clean monoclinic ZrO<sub>2</sub>(-111) slab, intact adsorbed SiHCl3, adsorption density 0.75 nm⁻² / r2SCAN on r2SCAN+rVV10 geometries (remark: at best metastable, as a reacted form is lower) / adsorbate-induced vacuum level shift relative to the adsorbate-free surface 0.55 eV
zincite (zinc oxide), Ir-on-Zn substitution (IrZn), total magnetic moment 2 μB for q = +1 and 3 μB for q = 0 / HSE / ΔQ in the one-dimensional configuration coordinate diagram (+1/0) 8.34 amu^½ Å / largest atom displacement on changing charge state, +1/0 0.84 angstrom
InGaZnO<sub>4</sub> (IGZO) (P2/m, No. 10), Li-N pair (LiZn–NO), ordered cation arrangement, at the O site with 2 Ga and 2 Zn nearest neighbours, mean distance 2.03 Å, net magnetization 1 μB in charge state +3 and 2 μB in charge state +2, metastable structure in charge state +3 / DD-r2SCAN (remark: it has rearranged away from the named sites; one charge is never the lowest (negative U); from an extrapolated curve; such barriers missed their lab check, and real ones can be far lower) / classical electron trapping barrier from configuration-coordinate potential energy curves, defect charge +3 before capture 0.66 eV / Marcus-theory energy barrier to electron capture, initial charge +3 0.93 eV / Marcus hole-capture barrier, q = +2 0.22 eV
Al(N(CH3)2)(EtCp) adsorbed on Al-terminated Ni2Al3(10-11) / r2SCAN+rVV10//rev-vdW-DF2 (remark: the same calculation in rev-vdW-DF2 missed its lab check) / ΔE<sub>f</sub> [Al(s), CH<sub>4</sub>(g), NH<sub>3</sub>(g), H<sub>2</sub>(g) reference] 7.42 eV
zinc-blende aluminum arsenide, diffusion of Al-site Ga via Al vacancies, path: the lowest for long-range travel, charge -3 / r²SCAN (remark: a rival form or path lies close; not checked against measurements) / activation volume for migration (positive when the barrier increases with pressure) 0.0 Å3 / lowest slope of migration energy vs. tensile biaxial strain in the (001) plane among hop orientations -45 meV/% / dE_m/dε for in-plane biaxial strain, (001) plane (ε > 0 in tension, max. over orientations) 89 meV/% / min. dE_m/dε over orientations (uniaxial stress ∥ [110], tensile ε > 0) -26 meV/% / highest change in migration barrier per unit tensile strain over all orientations, uniaxial stress along [110] 54 meV/%
amorphous InGaZnO_x (In/Ga/Zn molar ratio 1/4/1), H atom (of a hydroxyl; nearest O at 0.995 and 1.69 Å; its O has Ga at 1.87 Å (which has 4 O), Ga at 2.15 Å (5 O), In at 2.34 Å (6 O)) at interstitial H (charge +1; as a hydroxyl; nearest metals Ga at 2.2 Å, Zn at 2.4 Å, Ga at 2.7 Å, In at 2.8 Å and In at 2.9 Å) / HSE06 on r2SCAN geometries (remark: such values missed their lab check, which had only other elements; a learned potential made the glass) / ²H quadrupole coupling constant C_Q 0.206 MHz / quadrupolar asymmetry parameter η<sub>Q</sub> 0.06
Al(C<sub>2</sub>H<sub>5</sub>)<sub>3</sub>Cl adsorbed on Al/Cu-terminated η2-CuAl(001) (axes b < c < a) / rev-vdW-DF2 / minimum adsorbate–surface C–Al distance 2.07 angstrom / minimum adsorbate–surface Cl–Al distance 2.46 angstrom / d<sub>max</sub>(Al-C) within the adsorbate 2.24 angstrom / maximum C–C bond distance in the adsorbate 1.54 angstrom / intramolecular Al–Cl bond length of the adsorbed species 2.30 angstrom
alpha-quartz SiO2 (P3221), B on Si's site next to Ge on Si's site, net spin 1 μB at charge 0 and 0 μB at charge -1 / HSE / acceptor ionization energy (0/-) 1.88 eV / transition level ε(0/-) measured down from the CBM 5.95 eV